compound	system	theory	remark	²H quadrupolar coupling constant (C_Q) [MHz]	asymmetry parameter of the nuclear quadrupole interaction
amorphous InGaZnO4	H atom (of a hydroxyl; nearest O at 0.971 and 2.03 Å; its O has In at 2.19 Å (which has 6 O), In at 2.21 Å (5 O), In at 2.30 Å (5 O)) at an O vacancy holding two H (charge +2; as one H on metal and a hydroxyl; the missing O was bonded to 2 Ga and 1 Zn; nearest metals Ga at 2.0 Å, Zn at 2.1 Å, Ga at 2.5 Å, Ga at 3.1 Å and In at 3.4 Å)	HSE06 on r2SCAN geometries	such values missed their lab check, which had only other elements; a learned potential made the glass	0.283	0.04